Computed values

Within DFT-r2SCAN, the GaN/Al₀.₉Sn₀.₁O₁.₁₃N₀.₂₈ interface (remark: a learned potential made the glass) is found to have an insulator mass density ρ of 3.34 g cm⁻³ and an ion-clamped dielectric constant of the insulator of 3.22.

a film of orthorhombic InS(101) on hexagonal InN(101̄0) was studied in r²SCAN+rVV10, where its ideal work of separation (W_sep) equals 1.50 J m⁻², its shortest nearest-neighbor distance across the interface equals 2.17 angstrom and its interface dipole (ID) equals 0.914 eV.

a film of hexagonal PtSn(101̄1) on cubic TiN(100) was studied in r²SCAN+rVV10, where its ideal work of separation (W_sep) equals 2.10 J m⁻², its shortest nearest-neighbor distance across the interface equals 2.04 angstrom and its contact potential equals 2.00 eV.

a film of body-centered cubic Nb(110) on orthorhombic AlInN₂(100) [wurtzite (11-20)], fit 2 was studied in r²SCAN+rVV10 (remark: this method failed a lab check: work of separation), where its ideal work of separation (W_sep) equals 3.23 J m⁻².

BaCu on amorphous ZrO2 was studied in r²SCAN with HSE06 band edges (remark: a learned potential made the glass; doubtful), where its Schottky barrier to the valence band equals 4.34 eV.

a film of tetragonal Mo₂N(001) on monoclinic MoTe₂(001) was studied in r²SCAN+rVV10, where its ideal work of separation (W_sep) equals 1.49 J m⁻², its shortest nearest-neighbor distance across the interface equals 2.67 angstrom and its contact potential equals -1.17 eV.

Within DFT-r2SCAN, TiC on GaP(110) is found to have an interface energy per unit area of 0.437 J m⁻².

cubic Ag₂O(110) contacted by pyrite-type PdAs₂(110) was studied in r²SCAN+rVV10 with HSE06 band edges (remark: this method failed a lab check: a barrier's change between two metals on one substrate), where its Schottky barrier to the conduction band equals 0.175 eV and its Schottky barrier to the valence band equals 0.856 eV.